First-principles data

r²SCAN+U+rVV10 run on RbTlMoBr6 (space group P-31c) finished: effective density of valence states at 300 K = 1.1e+21 per cm³, distance to the next valence band of its spin = 0.00 eV, distance to the valence top of the other spin = 0.67 eV
DFT-r2SCAN run on Pt4AuZn (space group P4/mmm) finished: states at the Fermi level = 0.62 per eV per atom
DFT-r2SCAN run on Ca4ScIn5 (space group P4/mmm) finished: mean Bader charge (Ca) = 1.30 e, mean Bader charge (Sc) = 1.36 e, mean Bader charge (In) = -1.32 e
DFT-r2SCAN run on Th3HgC (space group Pm-3m) finished: states at the Fermi level = 0.67 per eV per atom
DFT-HSE06 run on Co3IrSb12 (space group R-3) finished: calculated least direct gap = 0.53 eV, calculated band gap with spin-orbit coupling = 0.52 eV, calculated least direct gap with spin-orbit coupling = 0.52 eV
DFT-HSE06 run on CaUSi2O7 (space group C2) finished: calculated least direct gap = 3.49 eV
DFT-r2SCAN run on LaCu4P3 (space group P4/nmm) finished: permittivity at 633 nm (ε1) = 15, permittivity at 633 nm (ε2) = 18
DFT-r2SCAN run on YPd2ZnGa2 (space group P-3m1) finished: field gradient Vzz (Ga) = 1.75 ×10²¹ V/m², field gradient's asymmetry (Ga) = 0.00, quadrupole coupling size (Ga) = 7.23 MHz, highest NQR line (Ga) = 3.62 MHz
DFT-r2SCAN run on MgZrPd2Cu2Al2 (space group P-4m2) finished: formation energy = -0.53 eV per atom
DFT-r2SCAN run on Cr2Rh6Pd (space group C2/m) finished: field gradient Vzz (Cr) = -0.51 ×10²¹ V/m², field gradient's asymmetry (Cr) = 0.11, quadrupole coupling size (Cr) = 1.84 MHz, highest NQR line (Cr) = 0.920 MHz, field gradient Vzz (Pd) = -3.62 ×10²¹ V/m², field gradient's asymmetry (Pd) = 0.51
DFT-r2SCAN run on SrMgAu2In (space group I-4m2) (remark: metallic, and in good metals electrons carry most of the heat) finished: bulk over shear modulus = 3.43, longitudinal sound speed = 3.21 km/s, transverse sound speed = 1.47 km/s, mean sound speed = 1.66 km/s, Debye temperature = 171 K, minimum lattice thermal conductivity = 0.41 W/(m K)
r²SCAN+U+rVV10 shifted to the HSE06 gap run on RbCo2SbBr8 (space group R-3) finished: refractive index at long wavelengths = 2.07, electronic permittivity = 4.27, refractive index at 589 nm = 2.18, birefringence at long wavelengths = 0.019, birefringence at 589 nm = 0.027, Abbe number = 12
DFT-r2SCAN run on Ba2Ir3As4 (space group Fmmm) finished: quadrupole coupling size (As) = 102 MHz, highest NQR line (As) = 50.9 MHz
DFT-r2SCAN run on Pt2Cu5 (space group C2/c) finished: resistivity times mean free path along worst axis = 16.1 ×10⁻¹⁶ Ω m²
DFT-r2SCAN run on CaYAuSe3 (space group P21/m) finished: sunlight absorbed by an opaque piece = 72 %, daylight through a 10 nm film = 66 %, width of hyperbolic range = 0.00 eV, mean interband ε2 from 800 to 2500 nm = 1.4
r²SCAN shifted to the HSE06 gap run on MgSeO3 (space group Pnma) finished: refractive index at 589 nm (along a) = 1.82, refractive index at 589 nm (along b) = 2.00, refractive index at 589 nm (along c) = 2.00